Compound & Case & Method & Remark & Thermodynamic charge-state transition energy (+6/+5) measured from the valence band top of amorphous In$_2$O$_3$ [eV] \\
\hline
N_O-F complex near the a-HfO$_2$/a-In$_2$O$_3$ interface & 5.5 angstroms inside the In$_2$O$_3$ (amorphous) from interface 1 & HISS & one site in one model; one charge is only metastable; the glass itself may hold the carrier; includes a wider rearrangement of the stack; an unsure charge correction; its depth differs with its charge; the same calculation in HSE06 missed its lab check & 3.21 \\